First-principles data

- YMoO3 (Pnma): r²SCAN+U lowest optical phonon frequency 65 cm^-1
- orthorhombic gallium molybdate (Ga2Mo3O12) (Pbcn, No. 60): r²SCAN+U+rVV10 lowest optical phonon frequency -11 cm^-1, max. Gamma-point phonon frequency (incl. LO/TO splitting) 1033 cm^-1
- tetragonal cadmium indium selenide (CdIn2Se4) (I-42m, No. 121): r²SCAN+rVV10 lowest optical phonon frequency 55 cm^-1, max. Gamma-point phonon frequency (incl. LO/TO splitting) 237 cm^-1
- K3MnO3 (P21/c): r2SCAN lowest optical phonon frequency 57 cm^-1
- Sr4Ti3O10 (I4/mmm): r²SCAN+rVV10 lowest optical phonon frequency 73 cm^-1, max. Gamma-point phonon frequency (incl. LO/TO splitting) 764 cm^-1
- orthorhombic Ba2CoO3 (Immm, No. 71): r²SCAN+rVV10 lowest optical phonon frequency 91 cm^-1
- orthorhombic SnVO4 (Cmmm, No. 65): r²SCAN+U lowest optical phonon frequency 108 cm^-1
- monoclinic ZrVO4 (P2/c, No. 13): r²SCAN+U lowest optical phonon frequency 150 cm^-1
- TlFeMo2O8 (P-3): r²SCAN+U lowest optical phonon frequency 35 cm^-1
- monoclinic BaMo2O3(PO4)(P2O7) (Cc, No. 9): r²SCAN+U lowest optical phonon frequency 59 cm^-1
- Gd3NbO7 (Cmcm): r2SCAN lowest optical phonon frequency -58 cm^-1
- orthorhombic MgFeO(BO3) (Pnma, No. 62): r²SCAN+U lowest optical phonon frequency 101 cm^-1